First-principles data

Task: estimate the DFT-r2SCAN result for the GaNiCoHf(110) surface (space group F-43m) (6.3 Å thin film).
Answer: nearest-neighbor distance averaged over all atoms 2.534 Å, slab thickness between the outermost nuclei 4.356 Å and minimum interatomic distance 2.480 Å

Task: estimate the DFT-r2SCAN result for the SnPtTe(100) surface (space group Pca2_1) (6.5 Å thin film).
Answer: nearest-neighbor distance averaged over all atoms 2.580 Å, slab thickness between the outermost nuclei 4.958 Å and minimum interatomic distance 2.524 Å

Q: What does DFT-r2SCAN give for the AlGa4As5(100) surface (space group Imm2) (4.0 Å thin film)?
A: The nearest-neighbor distance averaged over all atoms is 2.388 Å, the slab thickness between the outermost nuclei is 2.479 Å and the minimum interatomic distance is 2.385 Å.

Task: estimate the DFT-r2SCAN result for the Ru3Nb2Y(110) surface (space group P4/mmm) (4.4 Å thin film).
Answer: nearest-neighbor distance averaged over all atoms 2.580 Å, slab thickness between the outermost nuclei 2.620 Å and minimum interatomic distance 2.450 Å

Task: estimate the DFT-r2SCAN result for the CuSrGe(100) surface (space group I4_1md) (8.6 Å thin film).
Answer: nearest-neighbor distance averaged over all atoms 2.641 Å, slab thickness between the outermost nuclei 6.651 Å and minimum interatomic distance 2.317 Å

Task: estimate the DFT-r2SCAN result for the (101) surface of TaNb4Ge3 (space group I4/mcm) (9.1 Å film).
Answer: nearest-neighbor distance averaged over all atoms 2.648 Å, slab thickness between the outermost nuclei 7.558 Å and minimum interatomic distance 2.617 Å

Q: What does DFT-r2SCAN give for the (010) surface of Mg7Zn2Al2 (space group C2/m) (8.2 Å film)?
A: The nearest-neighbor distance averaged over all atoms is 2.743 Å, the slab thickness between the outermost nuclei is 6.926 Å and the minimum interatomic distance is 2.668 Å.

Task: estimate the DFT-r2SCAN result for the PbMgSSe(11-20) surface (space group P-6m2) (9.9 Å thin film).
Answer: nearest-neighbor distance averaged over all atoms 2.661 Å, slab thickness between the outermost nuclei 8.448 Å and minimum interatomic distance 2.490 Å